Computed values

[Pb(C6H4O2)(OH)]− in water (distorted trigonal pyramidal, singlet, ligand bound by 2 phenolic O; ligand, in any protonation state: catecholate) was studied in ωB97M-V/SMD//B3LYP-D4 with no outer waters, where its WBO(Pb–O, ligand phenolic) equals 0.44 and its Pb–OH Wiberg bond index equals 0.54.